Simulation summary

crystal  case  functional  remark  result
OH-terminated α-quartz SiO2(0001) (geminal silanols, 9.7 OH/nm²)  etch step (*O)2Si(OH)2 + H3PO4(g) → (*O)Si(OH)2(OPO(OH)2) + *OH (H3PO4 breaking the Si-O back bond), lateral cell size: 1.44 nm²  RPBE//r2SCAN+rVV10  not checked against measurements  reactant adsorption energy (negative if bound) -0.37 eV; energy change on forming the product from the separated reactants 1.09 eV; reaction energy at the most favourable site found (product relative to separated reactants) 0.40 eV
Cl/Si(001)-(2×1) with ε∥ = −1.5%  reaction SiCl2(g) + Cl* → SiCl3* (insertion in a surface bond) at a surface Si atom, 2.29 nm² simulation cell  rev-vdW-DF2//r2SCAN+rVV10  not checked against measurements  adsorption energy before reaction (negative if bound) -0.26 eV; E(product) − E(separated reactants) -1.20 eV
otherwise H-passivated Si(001)-2×1 surface  reaction NH3(g) → NH2* + H* (dissociative adsorption; NH2 goes to the Si atom and H to the Ge atom) at the two atoms of one dimer (bare Si and bare Ge), 2.36 nm² simulation cell  rev-vdW-DF2//r2SCAN+rVV10  not checked against measurements  adsorption energy before reaction (negative if bound) -1.32 eV; E(product) − E(separated reactants) -1.78 eV